Computed values

| Crystal | Space group | Theory | Remark | ΔE_f [eV atom⁻¹] |
|---|---|---|---|---|
| gold gallium telluride (AuGaTe2) | I-42d, tetragonal | HSE | doubtful: it includes the strain energy of another functional's geometry | -0.3 |